Computed values

1. TiTaB4 in Pmmm, 1 + 1 superlattice: PET-MAD-S 1.6 (machine-learned potential) incompressibility 213 GPa
2. ordered Zr0.25Ti0.75Te2 in R-3m: rVV10 incompressibility 29 GPa
3. CaSr3K2Rb2As4 in Fmm2: DFT (PBEsol) incompressibility 19 GPa
4. Zr2GeC in R3m: hybrid DFT (HSE06) incompressibility 149 GPa
5. Al3InP2Sb2 in P-4m2: DFT (LDA) incompressibility 66 GPa
6. AgOsY2C in P4/mmm: hybrid DFT (HSE06) incompressibility 125 GPa
7. Ag2CuAl3 in Pm: EAM (force field) (remark: doubtful: it relaxed to a cell whose proportions differ from the given one's by over 8%) incompressibility 117 GPa
8. pyrite-type ruthenium dioxide: DFT (r2SCAN) incompressibility 311 GPa [observed: bulk modulus = 399 GPa (cubic Pa-3)]
9. HfKCsF6 in P312: PET-MAD-S 1.6 (machine-learned potential) incompressibility 18 GPa
10. AlHfZn in I4mm: hybrid DFT (HSE06) incompressibility 98 GPa
11. PdPtFeV in I-4m2: PET-OMat-S (machine-learned potential) incompressibility 146 GPa
12. CdGa3Ba in I4mm: PET-OMAD-S (machine-learned potential) incompressibility 45 GPa
13. Al2In4NAs5 in Pm: MACE-MPA-0 (machine-learned potential) incompressibility 65 GPa
14. NbWGeSi3 in P4/mmm: PET-OMAD-S (machine-learned potential) incompressibility 180 GPa
15. Zn2CdMgO4 in P-42m: SevenNet-0 (machine-learned potential) incompressibility 116 GPa
16. Zn3SnSe2Te2 in Amm2: PET-OMAD-S (machine-learned potential) incompressibility 46 GPa
17. Na2ZrCl6 (sodium hexachlorozirconate) in R-3: PET-OMAD-S+D3(BJ) (machine-learned potential) incompressibility 17 GPa
18. Ag4Rb3KSe4 in I4mm: DFT (PBEsol) incompressibility 27 GPa
19. Ti2Zr4N3 in Cm: PET-OMAD-S (machine-learned potential) incompressibility 170 GPa
20. W2Mo2Te5SSe2 in Pm: rVV10 (remark: doubtful: it relaxed to a cell whose proportions differ from the given one's by over 8%) incompressibility 44 GPa
21. Zr3WN4 in Pmm2: PET-OMat-S (machine-learned potential) incompressibility 267 GPa
22. LiZrRhGe in F-43m: DFT (PBEsol) incompressibility 149 GPa
23. GaZr4C2P in P-6m2: DFT (PBEsol) incompressibility 154 GPa
24. Ir5V in Cmmm: DFT (PBEsol) incompressibility 363 GPa